Relaxed structures from a DFT study of N on O's site next to Y on Al's site in Al2O3 (R-3c)

They can include metastable forms and reference structures, such as a clean host or a free molecule. Learned potentials proposed many of the starting structures, and made any amorphous part.

A periodic cell (Al75NO113Y, net moment 1 μB), relaxed in DD-r2SCAN (32.2% exact exchange):
190
Lattice="4.7188 10.8976 -4.2966 7.0782 -9.5354 -4.2966 -11.797 -1.3622 -4.2966" pbc="T T T"
O -0.718 -1.456 -11.816
O 1.639 0.118 -11.808
O -0.914 1.37 -11.806
Al 0.001 0.007 -10.98
Al 0.002 -2.715 -10.5
Al -2.357 1.362 -10.504
Al 2.359 1.362 -10.503
O -1.646 -5.323 -9.651
O 0.909 -4.085 -9.662
O -1.634 -2.827 -9.662
O 3.064 -2.827 -9.667
O -3.977 -1.261 -9.673
O 0.719 -1.243 -9.666
O 5.45 -1.244 -9.672
O -1.444 0.005 -9.666
O 3.274 -0.005 -9.679
O -3.993 1.249 -9.671
O 5.449 1.249 -9.687
O 0.727 1.263 -9.652
O -1.641 2.83 -9.674
O 3.08 2.837 -9.656
O -3.8 4.076 -9.669
O 0.917 4.089 -9.65
O -1.641 5.341 -9.666
O -3.812 -4.067 -9.638
Al -4.721 -5.444 -8.819
Al -0.007 -5.449 -8.83
Al -2.354 -1.364 -8.831
Al 2.355 -1.359 -8.834
Al 7.089 -1.361 -8.829
Al -4.72 2.714 -8.828
Al -0.014 2.735 -8.836
Al 4.718 2.702 -8.847
Al -2.354 6.815 -8.828
Al 2.349 -4.09 -8.35
Al -4.718 -0.009 -8.358
Al -0.004 -0.002 -8.361
Al 4.732 -0.025 -8.375
Al 9.448 0.007 -8.359
Al -2.38 4.088 -8.363
Al 2.361 4.087 -8.357
Al -4.715 8.184 -8.351
Al -4.715 -8.163 -8.338
Al -2.365 -4.086 -8.348
O 4.021 1.443 -7.578
O -0.751 3.969 -7.554
O -0.915 -9.527 -7.519
O -3.081 -8.281 -7.504
O -5.443 -6.7 -7.499
O -0.728 -6.7 -7.511
O -3.274 -5.444 -7.498
O 1.438 -5.45 -7.509
O -5.441 -4.2 -7.507
O -0.729 -4.199 -7.512
O 3.977 -4.197 -7.505
O -3.08 -2.614 -7.51
O 1.625 -2.619 -7.518
O 6.338 -2.597 -7.508
O -5.619 -1.374 -7.521
O -0.916 -1.359 -7.524
O 3.802 -1.376 -7.53
O 8.528 -1.355 -7.522
O -3.087 -0.116 -7.523
O 1.634 -0.124 -7.529
O 6.365 -0.115 -7.526
O -5.442 1.469 -7.523
O -0.736 1.467 -7.521
O 8.724 1.472 -7.522
O -3.279 2.718 -7.522
O 1.462 2.74 -7.461
O 6.178 2.712 -7.525
O -5.407 3.987 -7.509
O 3.973 3.981 -7.455
O 8.711 3.973 -7.519
O 1.645 5.534 -7.451
O -7.788 5.594 -7.502
O -3.087 5.568 -7.523
O -5.624 6.829 -7.505
O -0.918 6.818 -7.518
O -3.08 8.073 -7.518
Al -7.074 -6.82 -6.68
Al -2.361 -6.808 -6.681
Al 2.352 -6.815 -6.683
Al -4.716 -2.727 -6.68
Al -0.014 -2.726 -6.687
Al 4.708 -2.726 -6.674
Al 9.434 -2.707 -6.668
Al 2.395 1.303 -6.711
Al 7.107 1.338 -6.685
Al -7.081 1.371 -6.679
Al -2.39 1.351 -6.683
Al -0.062 5.447 -6.678
Al -4.712 5.463 -6.672
Al 4.755 5.506 -6.688
Al -2.357 9.547 -6.692
Al 2.36 -9.535 -6.213
Al -4.722 -5.448 -6.198
Al 0 -5.448 -6.205
Al 4.701 -5.443 -6.201
Al -7.074 -1.364 -6.207
Al -2.364 -1.363 -6.211
Al 2.348 -1.411 -6.21
Al 7.078 -1.366 -6.202
Al -4.724 2.728 -6.2
Al -0.073 2.679 -6.232
Al 4.803 2.675 -6.246
Al -9.457 2.757 -6.219
Al -2.386 6.837 -6.205
Al 7.12 6.824 -6.203
Al 2.36 6.901 -6.236
O 3.077 -8.065 -5.369
O 0.901 -6.815 -5.356
O 5.615 -6.807 -5.358
O -1.637 -5.563 -5.356
O 3.072 -5.566 -5.365
O -8.696 -3.962 -5.37
O -3.99 -3.984 -5.351
O 0.725 -3.976 -5.376
O 5.438 -3.979 -5.36
O -6.157 -2.724 -5.367
O -1.45 -2.719 -5.385
O 3.273 -2.749 -5.371
O -8.714 -1.466 -5.369
O -3.996 -1.475 -5.369
O 0.709 -1.475 -5.378
O 5.445 -1.485 -5.367
O 3.079 -0.006 -5.359
O -6.36 0.11 -5.369
O -1.646 0.108 -5.377
O 5.677 1.324 -5.383
O -8.53 1.371 -5.375
O -3.824 1.351 -5.375
O 0.92 1.358 -5.379
O 3.251 2.318 -5.43
O -1.686 2.596 -5.375
O -4.005 4.2 -5.363
O 0.419 4.188 -5.386
O 5.427 4.197 -5.365
O 3.44 5.735 -5.403
O 0.731 6.687 -5.361
O 3.093 8.337 -5.378
O 0.915 9.538 -5.376
O 7.785 -5.553 -5.327
O -6.342 2.612 -5.343
O -1.522 5.504 -5.349
O 5.539 6.745 -5.347
Y 2.401 4.078 -4.821
Al 4.716 -8.169 -4.53
Al -2.343 -4.078 -4.543
Al 2.355 -4.093 -4.531
Al -9.439 0.008 -4.535
Al -4.73 -0.004 -4.537
Al -0.015 0.004 -4.532
Al 4.734 -0.022 -4.536
Al -2.377 4.091 -4.532
Al 4.732 8.19 -4.534
Al 2.362 -6.814 -4.063
Al -4.719 -2.722 -4.062
Al 0.012 -2.707 -4.073
Al 4.721 -2.733 -4.053
Al 2.391 1.243 -4.075
Al -7.078 1.368 -4.06
Al -2.378 1.363 -4.062
Al -0.063 5.466 -4.024
Al 4.785 5.513 -4.025
O -0.903 -4.057 -3.267
O 1.647 -5.34 -3.224
O 3.811 -4.094 -3.217
O -3.081 -2.822 -3.223
O 1.647 -2.837 -3.229
O -5.441 -1.253 -3.229
O 4.006 -1.268 -3.21
O -0.729 -1.25 -3.229
O -3.284 0.003 -3.226
O 1.435 -0.046 -3.222
O -5.447 1.25 -3.217
O -0.754 1.236 -3.218
O 4.022 1.221 -3.219
O -3.099 2.832 -3.221
O -0.951 4.086 -3.2
O 3.902 4.165 -3.151
O 1.562 5.389 -3.154
N 1.644 2.712 -3.122
Al 2.366 -1.375 -2.378
Al -2.356 -1.33 -2.387
Al -0.056 2.708 -2.346
Al 0.003 -0.003 -1.909
O 0.921 -1.356 -1.069
O -1.639 -0.092 -1.076
O 0.707 1.46 -1.045

A periodic cell (Al75NO113Y, charge -1), relaxed in DD-r2SCAN (32.2% exact exchange):
190
Lattice="4.7188 10.8976 -4.2966 7.0782 -9.5354 -4.2966 -11.797 -1.3622 -4.2966" pbc="T T T"
O -0.718 -1.453 -11.815
O 1.642 0.114 -11.8
O -0.92 1.371 -11.801
Al 0.001 0.01 -10.981
Al 0 -2.716 -10.502
Al -2.357 1.362 -10.508
Al 2.36 1.361 -10.507
O -1.653 -5.336 -9.656
O 0.907 -4.087 -9.663
O -1.633 -2.829 -9.661
O 3.056 -2.823 -9.67
O -3.975 -1.261 -9.672
O 0.717 -1.244 -9.663
O 5.447 -1.24 -9.672
O -1.445 0.003 -9.664
O 3.273 -0.006 -9.675
O -3.99 1.249 -9.671
O 0.726 1.263 -9.651
O 5.451 1.251 -9.683
O -1.643 2.83 -9.678
O 3.078 2.836 -9.655
O -3.798 4.077 -9.671
O 0.916 4.088 -9.651
O -1.642 5.344 -9.67
O -3.816 -4.061 -9.63
Al -0.016 -5.456 -8.84
Al -4.717 -5.449 -8.824
Al -2.354 -1.366 -8.83
Al 2.353 -1.357 -8.829
Al 7.088 -1.36 -8.827
Al -4.722 2.715 -8.828
Al -0.015 2.736 -8.835
Al 4.715 2.703 -8.841
Al -2.354 6.816 -8.83
Al -4.717 -8.169 -8.366
Al -2.364 -4.094 -8.355
Al 2.345 -4.091 -8.351
Al -4.72 -0.012 -8.356
Al -0.002 0.001 -8.359
Al 4.728 -0.023 -8.371
Al 9.446 0.008 -8.358
Al -2.383 4.089 -8.369
Al 2.36 4.084 -8.353
Al -4.717 8.189 -8.353
O 4.019 1.442 -7.576
O -0.758 3.973 -7.568
O -0.911 -9.532 -7.508
O -3.081 -8.282 -7.503
O -5.443 -6.703 -7.501
O -0.722 -6.698 -7.501
O -3.274 -5.443 -7.494
O 1.438 -5.449 -7.508
O -5.441 -4.201 -7.506
O -0.729 -4.199 -7.515
O 3.967 -4.195 -7.504
O -3.076 -2.617 -7.509
O 1.624 -2.62 -7.517
O 6.333 -2.592 -7.51
O -5.611 -1.38 -7.52
O -0.915 -1.36 -7.522
O 3.801 -1.377 -7.529
O 8.527 -1.348 -7.517
O -3.086 -0.117 -7.522
O 1.634 -0.126 -7.529
O 6.363 -0.113 -7.525
O -5.436 1.468 -7.52
O -0.741 1.47 -7.527
O 8.722 1.474 -7.522
O -3.278 2.719 -7.523
O 1.462 2.742 -7.458
O 6.179 2.711 -7.524
O -5.406 3.989 -7.514
O 3.981 3.981 -7.468
O 8.71 3.975 -7.521
O 1.643 5.541 -7.463
O -7.784 5.599 -7.502
O -3.091 5.571 -7.528
O -5.623 6.831 -7.505
O -0.922 6.822 -7.524
O -3.081 8.074 -7.518
O -7.872 2.806 -7.444
Al -7.072 -6.821 -6.685
Al -2.361 -6.812 -6.682
Al 2.355 -6.812 -6.683
Al -4.712 -2.73 -6.682
Al -0.013 -2.729 -6.686
Al 4.705 -2.729 -6.675
Al 9.434 -2.718 -6.668
Al 2.393 1.295 -6.671
Al 7.106 1.339 -6.682
Al -7.082 1.375 -6.672
Al -2.389 1.351 -6.681
Al -4.715 5.461 -6.675
Al -0.069 5.453 -6.687
Al 4.749 5.501 -6.681
Al -2.355 9.548 -6.687
Al -9.469 2.691 -6.258
Al 2.362 -9.533 -6.211
Al -4.721 -5.451 -6.202
Al -0.001 -5.451 -6.208
Al 4.719 -5.455 -6.204
Al -7.067 -1.361 -6.208
Al -2.361 -1.364 -6.209
Al 2.347 -1.405 -6.203
Al 7.076 -1.366 -6.2
Al -4.721 2.728 -6.202
Al -0.072 2.68 -6.228
Al 4.799 2.678 -6.241
Al -2.394 6.842 -6.205
Al 7.118 6.823 -6.206
Al 2.362 6.888 -6.225
O 3.08 -8.065 -5.368
O 0.904 -6.816 -5.356
O 5.623 -6.812 -5.367
O -1.636 -5.564 -5.356
O 3.078 -5.568 -5.367
O -8.696 -3.962 -5.371
O -3.99 -3.985 -5.352
O 0.725 -3.979 -5.376
O 5.438 -3.976 -5.361
O -6.155 -2.723 -5.366
O -1.451 -2.724 -5.384
O 3.272 -2.75 -5.37
O -8.711 -1.466 -5.367
O -3.991 -1.477 -5.366
O 0.706 -1.481 -5.377
O 5.44 -1.48 -5.366
O 3.069 -0.004 -5.35
O -6.343 0.103 -5.364
O -1.643 0.106 -5.377
O 0.908 1.346 -5.402
O 5.682 1.323 -5.382
O -3.819 1.351 -5.375
O 3.267 2.316 -5.429
O -1.688 2.597 -5.377
O -4.004 4.203 -5.366
O 0.388 4.215 -5.42
O 5.439 4.197 -5.374
O -1.539 5.518 -5.352
O 3.441 5.726 -5.396
O 0.722 6.7 -5.371
O 3.092 8.335 -5.375
O 0.914 9.54 -5.374
O 7.784 -5.549 -5.321
O -8.485 1.373 -5.329
O -6.325 2.614 -5.336
O 5.541 6.746 -5.35
Y 2.348 4.041 -4.8
Al 4.724 -8.164 -4.537
Al -2.344 -4.083 -4.537
Al 2.357 -4.096 -4.533
Al -9.439 0.018 -4.547
Al -4.723 -0.003 -4.534
Al -0.002 0.008 -4.532
Al 4.713 -0.012 -4.537
Al -2.374 4.099 -4.531
Al 4.733 8.185 -4.534
Al 2.362 -6.815 -4.064
Al -4.716 -2.721 -4.062
Al 0.011 -2.707 -4.071
Al 4.723 -2.73 -4.055
Al -7.077 1.365 -4.055
Al -2.368 1.365 -4.059
Al 2.366 1.321 -3.977
Al -0.059 5.467 -4.025
Al 4.769 5.503 -4.029
O -0.901 -4.059 -3.265
O 1.647 -5.34 -3.226
O 3.812 -4.094 -3.219
O -3.079 -2.823 -3.222
O 1.648 -2.839 -3.23
O -5.438 -1.255 -3.225
O -0.73 -1.254 -3.228
O 4.007 -1.271 -3.207
O 1.431 -0.054 -3.218
O -3.28 0.003 -3.225
O -5.443 1.249 -3.212
O -0.746 1.233 -3.221
O 4.046 1.215 -3.209
O -3.101 2.83 -3.224
N 1.664 2.774 -3.158
O -0.967 4.101 -3.206
O 1.554 5.429 -3.162
Al 2.366 -1.373 -2.38
Al -2.352 -1.334 -2.386
Al 0.031 2.721 -2.413
Al 0.005 0.008 -1.905
O 0.921 -1.358 -1.067
O -1.641 -0.096 -1.076
O 0.694 1.44 -1.011

A periodic cell (Al75NO113Y, charge +1), relaxed in r2SCAN:
190
Lattice="4.7594 10.9914 -4.332 7.1392 -9.6175 -4.332 -11.8986 -1.3739 -4.332" pbc="T T T"
O -0.736 -1.496 -11.901
O 1.644 0.111 -11.931
O -0.903 1.378 -11.942
Al -0.004 0.005 -11.074
Al -2.319 -4.007 -10.962
Al 0.036 -2.725 -10.576
Al -2.381 1.376 -10.59
Al 2.383 1.371 -10.576
O -3.814 -4.132 -9.771
O 3.096 -2.853 -9.753
O -4.01 -1.275 -9.763
O 5.484 -1.269 -9.754
O -1.452 0.005 -9.758
O 3.302 -0.001 -9.752
O -4.022 1.257 -9.753
O 0.728 1.264 -9.761
O -1.654 2.859 -9.765
O 3.111 2.859 -9.758
O 0.923 4.118 -9.757
O -1.644 -5.353 -9.741
O 0.915 -4.119 -9.741
O -1.619 -2.838 -9.717
O 0.739 -1.249 -9.748
O 5.488 1.258 -9.746
O -3.841 4.115 -9.748
O -1.662 5.391 -9.746
Al -4.779 -5.466 -8.878
Al 0.029 -5.493 -8.884
Al -2.371 -1.353 -8.896
Al 2.384 -1.365 -8.897
Al 7.13 -1.379 -8.913
Al -4.752 2.739 -8.91
Al -0.006 2.746 -8.926
Al 4.757 2.745 -8.913
Al -2.386 6.87 -8.908
Al -4.759 -8.205 -8.387
Al -2.372 -4.116 -8.361
Al 2.362 -4.102 -8.417
Al -4.75 -0.015 -8.427
Al 0.007 0.006 -8.42
Al 4.759 0.003 -8.42
Al 9.522 -0.002 -8.428
Al -2.39 4.125 -8.434
Al 2.38 4.111 -8.43
Al -4.778 8.229 -8.42
O -0.924 -9.626 -7.583
O -3.103 -8.362 -7.589
O -0.739 -6.77 -7.609
O -5.501 -6.745 -7.555
O -3.298 -5.485 -7.565
O 1.452 -5.495 -7.578
O -5.487 -4.232 -7.585
O -0.721 -4.238 -7.573
O 3.987 -4.213 -7.572
O -3.097 -2.639 -7.577
O 1.643 -2.627 -7.582
O 6.403 -2.648 -7.592
O -5.617 -1.42 -7.593
O -0.92 -1.367 -7.58
O 3.84 -1.375 -7.59
O 8.611 -1.413 -7.581
O -3.104 -0.116 -7.586
O 1.654 -0.108 -7.582
O 6.423 -0.124 -7.588
O -5.433 1.495 -7.581
O -0.751 1.488 -7.608
O 4.036 1.489 -7.59
O 8.8 1.48 -7.585
O 1.451 2.739 -7.602
O 6.225 2.742 -7.587
O -3.292 2.757 -7.583
O -5.48 4.011 -7.576
O -0.746 4.01 -7.62
O 4.04 4.027 -7.602
O 8.791 4.007 -7.584
O -7.897 5.586 -7.57
O -3.12 5.612 -7.588
O 1.651 5.609 -7.599
O -5.694 6.857 -7.57
O -0.931 6.872 -7.585
O -3.121 8.138 -7.594
Al -0.011 5.487 -6.798
Al 4.763 5.504 -6.752
Al -7.15 -6.869 -6.738
Al -2.377 -6.87 -6.734
Al 2.368 -6.874 -6.733
Al -4.74 -2.762 -6.736
Al 0.003 -2.742 -6.735
Al 4.746 -2.738 -6.738
Al -7.035 1.409 -6.721
Al -2.388 1.371 -6.749
Al 2.38 1.369 -6.711
Al 7.151 1.368 -6.743
Al -4.759 5.493 -6.738
Al -2.377 9.613 -6.738
Al 4.699 -5.457 -6.254
Al -7.084 -1.375 -6.252
Al -2.382 -1.377 -6.254
Al 7.134 -1.377 -6.264
Al -0.035 2.738 -6.303
Al 4.788 2.747 -6.286
Al -4.731 2.757 -6.26
Al 7.13 6.847 -6.252
Al -2.402 6.876 -6.267
Al 2.363 6.899 -6.279
Al 2.376 -9.614 -6.247
Al -4.769 -5.501 -6.243
Al 0.003 -5.493 -6.244
Al 2.382 -1.362 -6.248
Al -9.454 2.753 -6.081
O -8.795 -1.469 -5.464
O 0.852 1.364 -5.47
O 3.123 2.707 -5.508
O 0.685 4.256 -5.522
O 3.109 -8.131 -5.409
O 0.917 -6.875 -5.422
O 5.66 -6.84 -5.403
O -1.65 -5.612 -5.425
O 3.086 -5.604 -5.407
O -8.8 -4.019 -5.412
O -4.034 -4.016 -5.415
O 0.723 -4.014 -5.41
O 5.476 -4.002 -5.408
O -6.212 -2.754 -5.41
O -1.466 -2.756 -5.424
O 3.292 -2.742 -5.406
O -4.022 -1.491 -5.404
O 0.716 -1.501 -5.426
O 5.497 -1.494 -5.424
O -6.375 0.115 -5.377
O -1.67 0.113 -5.421
O 3.139 0.106 -5.434
O -8.592 1.319 -5.447
O -3.834 1.378 -5.413
O 5.704 1.369 -5.43
O -6.396 2.636 -5.405
O -1.669 2.646 -5.422
O -4.049 4.241 -5.414
O 5.486 4.233 -5.416
O -1.508 5.489 -5.439
O 3.297 5.546 -5.426
O 0.722 6.74 -5.4
O 5.482 6.749 -5.402
O 3.098 8.358 -5.41
O 0.92 9.614 -5.408
O 7.859 -5.572 -5.312
Al 2.386 4.172 -4.801
Al 4.755 -8.241 -4.571
Al -2.381 -4.129 -4.584
Al 2.366 -4.118 -4.565
Al -4.735 -0.002 -4.559
Al -0.035 -0.033 -4.61
Al 4.781 -0.006 -4.593
Al -2.431 4.111 -4.575
Al 4.744 8.229 -4.567
Al -9.52 -0.026 -4.547
Al -0.137 5.487 -4.177
Al 2.379 -6.874 -4.088
Al -4.767 -2.746 -4.091
Al -0.014 -2.749 -4.086
Al 4.747 -2.744 -4.088
Al -7.113 1.35 -4.07
Al -2.378 1.385 -4.096
Al 4.774 5.48 -4.075
Y 2.3 1.539 -3.732
O -0.931 -4.12 -3.253
O -0.807 -1.282 -3.267
O -0.699 1.3 -3.26
O -1.034 4.165 -3.252
O 1.466 5.069 -3.293
O 1.65 -5.398 -3.244
O 3.831 -4.121 -3.245
O -3.129 -2.868 -3.241
O 1.635 -2.898 -3.237
O -5.483 -1.266 -3.238
O 4.029 -1.254 -3.249
O 1.324 -0.229 -3.229
O -3.302 0.012 -3.243
O -5.485 1.261 -3.23
O 4.294 1.265 -3.214
O -3.134 2.858 -3.247
N 1.463 3.505 -3.241
O 3.872 4.122 -3.228
Al -2.41 -1.375 -2.412
Al 2.382 -1.441 -2.391
Al -0.133 2.848 -2.351
Al -0.024 -0.042 -1.933
O 0.79 1.517 -1.205
O -1.653 -0.103 -1.085
O 0.907 -1.393 -1.046

A periodic cell (Al75NO113Y, net moment 1 μB), relaxed in r2SCAN:
190
Lattice="4.7594 10.9914 -4.332 7.1392 -9.6175 -4.332 -11.8986 -1.3739 -4.332" pbc="T T T"
O -0.725 -1.469 -11.913
O 1.653 0.119 -11.906
O -0.921 1.382 -11.905
Al 0.001 0.007 -11.073
Al 0.002 -2.739 -10.585
Al -2.378 1.374 -10.589
Al 2.379 1.374 -10.587
O -4.012 -1.271 -9.753
O 5.496 -1.255 -9.751
O 3.302 -0.005 -9.758
O -4.027 1.259 -9.751
O 5.496 1.259 -9.766
O -1.655 2.855 -9.754
O -1.661 -5.37 -9.731
O -3.845 -4.101 -9.717
O 0.917 -4.121 -9.741
O -1.648 -2.852 -9.742
O 3.09 -2.851 -9.747
O 0.726 -1.254 -9.745
O -1.457 0.005 -9.745
O 0.733 1.274 -9.732
O 3.106 2.861 -9.736
O -3.832 4.112 -9.748
O 0.925 4.124 -9.73
O -1.655 5.387 -9.745
Al -4.762 -5.49 -8.894
Al -0.008 -5.496 -8.905
Al -2.374 -1.375 -8.906
Al 2.376 -1.371 -8.909
Al 7.149 -1.372 -8.903
Al -4.76 2.738 -8.903
Al 4.758 2.725 -8.922
Al -0.014 2.758 -8.912
Al -2.374 6.873 -8.903
Al -4.756 -8.232 -8.406
Al -2.385 -4.121 -8.414
Al 2.369 -4.125 -8.417
Al -4.758 -0.009 -8.425
Al -0.004 -0.001 -8.428
Al 4.773 -0.025 -8.442
Al 9.529 0.006 -8.426
Al -2.4 4.124 -8.43
Al 2.381 4.122 -8.423
Al -4.756 8.254 -8.418
O -0.923 -9.609 -7.581
O -3.107 -8.353 -7.567
O -5.49 -6.757 -7.561
O -0.734 -6.758 -7.573
O -3.303 -5.49 -7.56
O 1.45 -5.497 -7.571
O -5.488 -4.236 -7.568
O -0.735 -4.235 -7.575
O 4.011 -4.233 -7.566
O -3.107 -2.637 -7.572
O 1.64 -2.641 -7.58
O 6.393 -2.62 -7.57
O -5.668 -1.385 -7.583
O -0.924 -1.371 -7.586
O 3.834 -1.387 -7.592
O 8.601 -1.367 -7.583
O -3.113 -0.117 -7.585
O 1.648 -0.124 -7.59
O 6.42 -0.116 -7.588
O -5.488 1.482 -7.584
O -0.742 1.481 -7.583
O 4.056 1.456 -7.64
O 8.799 1.485 -7.584
O -3.307 2.742 -7.584
O 6.231 2.736 -7.586
O -5.454 4.021 -7.57
O -0.757 4.004 -7.616
O 8.787 4.008 -7.582
O -7.856 5.64 -7.565
O -3.114 5.616 -7.585
O -5.673 6.887 -7.567
O -0.926 6.877 -7.58
O -3.107 8.142 -7.579
O -7.962 2.826 -7.507
O 1.475 2.763 -7.524
O 4.01 4.015 -7.52
O 1.658 5.583 -7.516
Al 2.416 1.316 -6.766
Al -7.136 -6.878 -6.737
Al -2.381 -6.867 -6.738
Al 2.373 -6.873 -6.74
Al -4.756 -2.75 -6.738
Al -0.014 -2.75 -6.744
Al 4.748 -2.749 -6.731
Al 9.515 -2.731 -6.724
Al 7.168 1.35 -6.741
Al -7.141 1.383 -6.736
Al -2.41 1.363 -6.74
Al -4.752 5.51 -6.729
Al -0.061 5.494 -6.736
Al 4.794 5.551 -6.746
Al -2.377 9.629 -6.749
Al 2.381 -9.617 -6.262
Al 0 -5.495 -6.254
Al -7.135 -1.376 -6.256
Al -2.384 -1.375 -6.26
Al 2.368 -1.421 -6.258
Al 7.138 -1.378 -6.25
Al -0.073 2.703 -6.281
Al 4.844 2.7 -6.295
Al -9.541 2.777 -6.27
Al -2.406 6.895 -6.253
Al 7.179 6.882 -6.252
Al 2.379 6.957 -6.285
Al -4.762 -5.495 -6.247
Al 4.743 -5.49 -6.25
Al -4.764 2.751 -6.249
O 3.278 2.342 -5.475
O 3.105 -8.134 -5.413
O 0.909 -6.874 -5.401
O 5.666 -6.866 -5.404
O -1.65 -5.611 -5.401
O 3.099 -5.614 -5.409
O 7.851 -5.6 -5.37
O -8.772 -3.997 -5.414
O -4.024 -4.018 -5.396
O 0.731 -4.01 -5.42
O 5.485 -4.012 -5.404
O 3.301 -2.772 -5.415
O -6.21 -2.747 -5.411
O -1.463 -2.743 -5.429
O -8.789 -1.479 -5.413
O -4.03 -1.488 -5.413
O 0.715 -1.487 -5.422
O 5.491 -1.497 -5.412
O 3.105 -0.002 -5.401
O -6.414 0.111 -5.413
O -1.66 0.109 -5.422
O 5.726 1.336 -5.427
O -8.603 1.382 -5.42
O -3.856 1.363 -5.419
O 0.927 1.372 -5.422
O -6.396 2.634 -5.386
O -1.699 2.619 -5.419
O -4.04 4.237 -5.407
O 0.426 4.227 -5.432
O 5.475 4.233 -5.41
O -1.535 5.551 -5.394
O 3.467 5.777 -5.449
O 0.736 6.745 -5.406
O 5.583 6.801 -5.392
O 3.119 8.406 -5.422
O 0.923 9.62 -5.42
Y 2.418 4.11 -4.852
Al 4.757 -8.24 -4.57
Al -2.363 -4.114 -4.583
Al 2.376 -4.128 -4.571
Al -9.519 0.007 -4.574
Al -4.77 -0.005 -4.576
Al -0.015 0.004 -4.571
Al 4.773 -0.022 -4.576
Al -2.397 4.127 -4.572
Al 4.773 8.259 -4.573
Al 2.382 -6.873 -4.094
Al 4.761 -2.757 -4.084
Al -4.76 -2.746 -4.093
Al 0.011 -2.731 -4.105
Al 2.409 1.261 -4.099
Al -7.137 1.38 -4.09
Al -2.398 1.375 -4.093
Al -0.063 5.514 -4.056
Al 4.825 5.557 -4.056
O 1.661 -5.386 -3.251
O -0.912 -4.093 -3.294
O 1.661 -2.862 -3.255
O -5.488 -1.264 -3.256
O -0.735 -1.261 -3.255
O -3.311 0.003 -3.253
O 3.843 -4.129 -3.243
O -3.107 -2.847 -3.25
O 4.04 -1.278 -3.236
O 1.447 -0.046 -3.248
O -0.76 1.246 -3.245
O 4.058 1.233 -3.244
O -5.493 1.26 -3.243
O -3.125 2.857 -3.248
O -0.958 4.122 -3.228
O 1.574 5.436 -3.179
N 1.66 2.737 -3.143
Al 2.387 -1.387 -2.4
Al -2.376 -1.342 -2.409
Al -0.053 2.732 -2.372
Al 0.003 -0.004 -1.924
O 0.929 -1.368 -1.078
O -1.652 -0.094 -1.085
O 0.715 1.472 -1.056
